Formula & Space group & Functional & Result \\
\hline
hexagonal SrAgP & P$\bar{6}$m2, No. 187 & mBEEF & calculated band gap 0.00 eV \\
FrGaO2 & I-42d & r2SCAN+D3(BJ)-ATM & static permittivity 12.6 \\